Calculated properties

* Sn4SeS7 (R3m): DFT-PBEsol formation enthalpy -0.4 eV per atom
* InAlSb2 (R3m), (11-20) surface, 6.8 Å film: DFT-PBE average nearest-neighbor distance ⟨d_NN⟩ 2.735 Å, slab thickness between the outermost nuclei 5.252 Å, smallest interatomic separation 2.679 Å
* CdPbSSe (R3m, #160), neutral Se-on-S antisite defect, 28-atom cell, from the pure elements: PET-OMAD-S (machine-learned potential) defect formation enthalpy ΔH_f 0.1 eV
* GeSc4Te7 (P-3m1, #164), neutral Te-site vacancy (site 3 of 4), 36-atom cell, from the pure elements: DFT-PBE (remark: doubtful) defect formation enthalpy ΔH_f 3.0 eV
* Ga3In2AlAs6 (Cm, #8): DFT (r2SCAN) average volume per atom 25 Å³/atom
* Bi2AlIn (R-3m, #166): DFT-PBE a 4.262 Å, unit-cell parameter c 22.29 Å, mass density 7.953 g/cm3, average nearest-neighbor distance ⟨d_NN⟩ 3.020 Å, smallest interatomic separation 2.951 Å
* Janus PtSSe (P3m1), sheet, 1 layer: DFT (LDA) computed bandgap 1.4 eV
* HfNF (100) (Pmn2_1, #31), 5.0 Å film: DFT-PBEsol (remark: doubtful: it includes the strain energy of another functional's geometry) surface energy γ 2.0 J/m^2